{"compound": "Ca2ScBiO6", "space_group": "Fm-3m", "system": "on the lattice of Sr2ScBiO6", "method": "HSE06", "mean nearest-neighbour (NN) spacing [Å]": 2.226, "mean bond length between the Ca site and its 12 nearest neighbours [Å]": 2.912}
{"compound": "D8m Mo5Si3", "system": "+1.5% uniaxial strain along [110], other dimensions held", "method": "r2SCAN", "mean nearest-neighbour (NN) spacing [Å]": 2.522, "shortest bond length from Mo to its first coordination sphere [Å]": 2.447, "distance from molybdenum to the furthest atom in its first coordination sphere [Å]": 3.278}
{"compound": "NbC", "space_group": "P-6m2", "system": "+1.6% uniaxial strain along [0001], other dimensions held", "method": "r2SCAN", "mean nearest-neighbour (NN) spacing [Å]": 2.288, "shortest bond length from C to its first coordination sphere [Å]": 2.288, "distance from carbon to the furthest atom in its first coordination sphere [Å]": 2.288}
{"compound": "Ir2Pt5Ge3Si5", "space_group": "R3m, No. 160", "system": "on the lattice of Co2Pt5Ge3Si5", "method": "PBEsol", "mean nearest-neighbour (NN) spacing [Å]": 2.437, "avg. 1NN shell distance (Ir site) [Å]": 2.472}
{"compound": "Pt3TeS3Se2", "space_group": "P3m1, No. 156", "system": "-3% biaxial strain in the (0001) plane, other dimensions held", "method": "r2SCAN+D3(BJ)", "mean nearest-neighbour (NN) spacing [Å]": 2.443, "shortest bond length from Pt to its first coordination sphere [Å]": 2.401, "distance from platinum to the furthest atom in its first coordination sphere [Å]": 2.593}
{"compound": "TiMnCo4Pb2", "space_group": "P4/nmm, No. 129", "system": "on the lattice of TiMnCo4Sn2", "method": "PBEsol", "mean nearest-neighbour (NN) spacing [Å]": 2.571, "avg. 1NN shell distance (Pb site) [Å]": 2.687}
{"compound": "Ni4AgSe8", "space_group": "F-43m, No. 216", "system": "+2.4% uniaxial strain along [111], other dimensions held", "method": "r2SCAN", "mean nearest-neighbour (NN) spacing [Å]": 2.415, "shortest bond length from Ag to its first coordination sphere [Å]": 2.519, "distance from silver to the furthest atom in its first coordination sphere [Å]": 2.529}
{"compound": "Si2SbTe2Se", "space_group": "Pm", "system": "on the lattice of Ge2SbTe2Se", "method": "r2SCAN+rVV10", "mean nearest-neighbour (NN) spacing [Å]": 2.624, "avg. 1NN shell distance (Si site) [Å]": 2.715}
{"compound": "Y2ZnSnO6", "space_group": "C2/m, No. 12", "system": "on the lattice of Y2ZnPtO6", "method": "HSE06", "mean nearest-neighbour (NN) spacing [Å]": 2.051, "mean bond length between the Sn site and its 6 nearest neighbours [Å]": 2.029}
{"compound": "AlTeS", "space_group": "P2_1/c, No. 14", "system": "+1.5% shear strain between [010] and [001]", "method": "r2SCAN", "mean nearest-neighbour (NN) spacing [Å]": 2.483, "shortest bond length from S to its first coordination sphere [Å]": 2.411, "distance from sulfur to the furthest atom in its first coordination sphere [Å]": 2.425}
{"compound": "UBi2O6", "space_group": "P-3m1, No. 164", "system": "+3% biaxial strain in the (0001) plane, other dimensions held", "method": "r2SCAN", "mean nearest-neighbour (NN) spacing [Å]": 2.215, "shortest bond length from U to its first coordination sphere [Å]": 1.982, "distance from uranium to the furthest atom in its first coordination sphere [Å]": 1.982}
{"compound": "Rh2CoNiAl4", "space_group": "R-3m, No. 166", "system": "on the lattice of Rh2CoPtAl4", "method": "r2SCAN", "mean nearest-neighbour (NN) spacing [Å]": 2.566, "mean bond length between the Ni site and its 14 nearest neighbours [Å]": 2.747}
{"compound": "CaBAsO5", "space_group": "P3_121, No. 152", "system": "on the lattice of CaBPO5", "method": "r2SCAN", "mean nearest-neighbour (NN) spacing [Å]": 1.632, "mean bond length between the As site and its 4 nearest neighbours [Å]": 1.680}
{"compound": "MgGa2Se2S2", "space_group": "C2", "system": "on the lattice of MgAl2Se2S2", "method": "r2SCAN", "mean nearest-neighbour (NN) spacing [Å]": 2.351, "mean bond length between the Ga site and its 4 nearest neighbours [Å]": 2.359}
{"compound": "PdP2F12", "space_group": "P-1", "system": "on the lattice of PdAs2F12", "method": "r2SCAN+rVV10", "mean nearest-neighbour (NN) spacing [Å]": 1.653, "mean bond length between the P site and its 6 nearest neighbours [Å]": 1.640}
{"compound": "TiNb4C4", "space_group": "I4/m", "system": "+2% uniaxial strain along [110], other dimensions held", "method": "r2SCAN", "mean nearest-neighbour (NN) spacing [Å]": 2.101, "shortest bond length from C to its first coordination sphere [Å]": 2.081, "distance from carbon to the furthest atom in its first coordination sphere [Å]": 2.372}
{"compound": "Ti2BiAs", "space_group": "R-3m, No. 166", "system": "on the lattice of Zr2BiAs", "method": "r2SCAN", "mean nearest-neighbour (NN) spacing [Å]": 2.755, "mean bond length between the Ti site and its 3 nearest neighbours [Å]": 2.632}
{"compound": "BaIn4Sb2", "space_group": "C2/m, No. 12", "system": "+0.75% shear strain between [001] and [010]", "method": "PBEsol", "mean nearest-neighbour (NN) spacing [Å]": 2.981, "shortest bond length from Ba to its first coordination sphere [Å]": 3.569, "distance from barium to the furthest atom in its first coordination sphere [Å]": 4.191}
{"compound": "TiTa2NbS8", "space_group": "P2/m, No. 10", "system": "+1.8% shear strain between [100] and [001]", "method": "r2SCAN+D3(BJ)", "mean nearest-neighbour (NN) spacing [Å]": 2.447, "shortest bond length from Nb to its first coordination sphere [Å]": 2.476, "distance from niobium to the furthest atom in its first coordination sphere [Å]": 2.479}
{"compound": "V5Si", "space_group": "Cmmm, No. 65", "system": "+2% biaxial strain in the (001) plane, other dimensions held", "method": "r2SCAN", "mean nearest-neighbour (NN) spacing [Å]": 2.572, "shortest bond length from Si to its first coordination sphere [Å]": 2.602, "distance from silicon to the furthest atom in its first coordination sphere [Å]": 3.126}
{"compound": "Rh4Ga3Ge", "space_group": "R3, No. 146", "system": "on the lattice of Co4Ga3Ge", "method": "PBEsol", "mean nearest-neighbour (NN) spacing [Å]": 2.400, "mean bond length between the Rh site and its 13 nearest neighbours [Å]": 2.619}
{"compound": "UGeSe", "space_group": "I4/mmm, No. 139", "system": "+1.5% uniaxial strain along [001], other dimensions held", "method": "PBEsol", "mean nearest-neighbour (NN) spacing [Å]": 2.824, "shortest bond length from Se to its first coordination sphere [Å]": 2.855, "distance from selenium to the furthest atom in its first coordination sphere [Å]": 2.946}
{"compound": "InGaAs2", "space_group": "R-3m", "system": "+1.5% biaxial strain in the (11-20) plane, other dimensions held", "method": "r2SCAN", "mean nearest-neighbour (NN) spacing [Å]": 2.728, "shortest bond length from As to its first coordination sphere [Å]": 2.685, "distance from arsenic to the furthest atom in its first coordination sphere [Å]": 2.870}
{"compound": "Fe4PtPd", "space_group": "F-43m", "system": "+2% uniaxial strain along [001], other dimensions held", "method": "PBEsol", "mean nearest-neighbour (NN) spacing [Å]": 2.487, "shortest bond length from Pt to its first coordination sphere [Å]": 2.763, "distance from platinum to the furthest atom in its first coordination sphere [Å]": 2.900}